DFT results

| compound | symmetry | method | remark | energy relative to the composition-weighted average of Cu3BiTe4 and Cu3SbTe4 in their I-42m forms [meV atom⁻¹] |
|---|---|---|---|---|
| BiCu6SbTe8 | Amm2 | BLYP | doubtful: it includes the strain energy of another functional's geometry | 0.639 |